Simulation summary

Formula  System  Functional  Remark  ¹¹⁵In quadrupolar coupling constant C_Q [MHz]
amorphous oxide with a metal composition of In:Ga:Zn = 4:1:1  In atom (bonded to 7 O at 2.09 to 2.50 Å), defect-free, melt-quenched sample 6  HSE06 on r2SCAN geometries  such values missed their lab check, which had only other elements; a learned potential made the glass  -246